{"compound": "Hf9TaNb2O3", "space_group": "P-3m1, No. 164", "method": "SevenNet-l3i5 (machine-learned potential)", "remark": "doubtful: the cell and its end members may not have kept one structure", "E_mix (ref. Hf3NbO and Hf3TaO, both Pm-3m) [meV/atom]": -0.111}